At the r2SCAN+U+rVV10 level, TlCu3Br8 in #6 shows an electrons per atom (filled shells, Tl 6s) of 1.2, a band centre from the Fermi level (filled shells, Tl 6s) of -7.00 eV, an electrons per atom (filled shells, Tl 6p) of 1.4, an electrons per atom (filled shells, Cu 3d) of 9.6, a band centre from the Fermi level (filled shells, Cu 3d) of -3.31 eV and an electrons per atom (filled shells, Br 4p) of 5.4.

According to DFT (r2SCAN), Mg4RhPdGe2 in #187 has a field gradient Vzz (Rh) of 2.97 ×10²¹ V/m², a field gradient's asymmetry (Rh) of 0.00, a field gradient Vzz (Pd) of 5.21 ×10²¹ V/m², a field gradient's asymmetry (Pd) of 0.00, a quadrupole coupling size (Pd) of 83.1 MHz and a highest NQR line (Pd) of 24.9 MHz.

At the DFT (r2SCAN) level, SrCa3N2I2 in #156 shows a nearest neighbours (Ca–N) of 2.52 Å, a nearest neighbours (Sr–N) of 2.60 Å and a nearest neighbours (Ca–I) of 3.29 Å.

At the DFT (r2SCAN) level, KAgRu2O8 in #12 shows a site moments (Ag) of -0.06 μB and a site moments (Ru) of 0.42 μB.